{"formula": "RaNa₂Cl₄", "sg": "Cmcm, orthorhombic", "xc": "HSE06", "computed smallest direct gap [eV]": 6.33, "computed Eg^SOC [eV]": 6.28, "computed direct band gap with SOC [eV]": 6.28}
{"formula": "TbPmRb₂O₄", "sg": "P2/m, monoclinic", "xc": "HSE06", "remark": "4f levels left out", "computed smallest direct gap [eV]": 4.93}
{"formula": "HfF4", "sg": "C2/c", "xc": "HSE06", "computed smallest direct gap [eV]": 7.90, "computed Eg^SOC [eV]": 7.78, "computed direct band gap with SOC [eV]": 7.88}
{"formula": "MoCa₂NaF₈", "sg": "Cmmm, orthorhombic", "xc": "HSE06", "computed smallest direct gap [eV]": 4.93}
{"formula": "Bi2InCrO6", "sg": "P21/c", "xc": "r2SCAN+U", "computed smallest direct gap [eV]": 1.89, "computed Eg^SOC [eV]": 1.69}
{"formula": "VS₂Br₂", "sg": "C2/m, monoclinic", "xc": "HSE06", "computed smallest direct gap [eV]": 2.59}
{"formula": "AlSr₂SbSe₅", "sg": "Cmc2₁, orthorhombic", "xc": "HSE06", "computed smallest direct gap [eV]": 2.17, "computed Eg^SOC [eV]": 1.83, "computed direct band gap with SOC [eV]": 2.07}
{"formula": "RhCoCuF₆", "sg": "Pc, monoclinic", "xc": "HSE06", "computed smallest direct gap [eV]": 0.12}
{"formula": "ordered KIn₀.₅Ga₀.₅Br₂", "sg": "P2/m, monoclinic", "xc": "HSE06", "computed smallest direct gap [eV]": 3.35, "computed Eg^SOC [eV]": 3.29}
{"formula": "Nb₃Ba₂FrO₁₀", "sg": "P4/mmm, tetragonal", "xc": "HSE06", "computed smallest direct gap [eV]": 3.18, "computed Eg^SOC [eV]": 2.75, "computed direct band gap with SOC [eV]": 3.12}
{"formula": "PuO₅N", "sg": "Imm2, orthorhombic", "xc": "r2SCAN+rVV10", "computed smallest direct gap [eV]": 1.43, "computed Eg^SOC [eV]": 1.24}
{"formula": "MnBiGeO₅", "sg": "C2/c, monoclinic", "xc": "HSE06", "computed smallest direct gap [eV]": 3.05, "computed Eg^SOC [eV]": 3.02}
{"formula": "Li₂Fr₂P₂S₆", "sg": "C2/m, monoclinic", "xc": "HSE06", "computed smallest direct gap [eV]": 3.89, "computed Eg^SOC [eV]": 3.68, "computed direct band gap with SOC [eV]": 3.89}
{"formula": "SnCrS₃", "sg": "P2₁/m, monoclinic", "xc": "HSE06", "computed smallest direct gap [eV]": 1.19}
{"formula": "InErPbCl₆", "sg": "P3̄1c, trigonal", "xc": "r2SCAN+rVV10", "remark": "4f levels left out", "computed smallest direct gap [eV]": 3.73}
{"formula": "C₁₀H₁₈N₂O₇", "sg": "Pc, monoclinic", "xc": "HSE06", "computed smallest direct gap [eV]": 6.72, "computed Eg^SOC [eV]": 6.69}